DFT (r2SCAN) gives InP3 (R-3m) an average net Bader charge per In atom of 1.00 e and an average net Bader charge per P atom of -0.33 e. r2SCAN+rVV10 predicts that PbGa2UCl8 (P2/m) has a number of electrons in occupied 6d states per U atom of 2.1, a number of electrons in occupied 5f states per U atom of 2.8, a normalized first moment of the occupied U 5f projected density of states about the VBM of -0.86 eV, a number of electrons in occupied 3p states per Cl atom of 5.3 and a normalized first moment of the occupied Cl 3p projected density of states about the VBM of -3.20 eV. DFT (r2SCAN) predicts that Os6La4O19 (I23) has an average net Bader charge per La atom of 2.24 e, an average net Bader charge per Os atom of 2.05 e and an average net Bader charge per O atom of -1.12 e. DFT (r2SCAN) predicts that AgZr3O (Cmcm) has a ħω_p (intraband, unscreened) of 2.70 eV, a minimum unscreened plasma energy over polarizations of 1.84 eV, a lowest bulk plasmon energy of 14.18 eV, a percentage of solar radiation absorbed by an opaque slab of 44 %, a luminous transmittance T_lum for a 10 nm thin film of 20 % and a bandwidth of hyperbolic dispersion of 0.00 eV.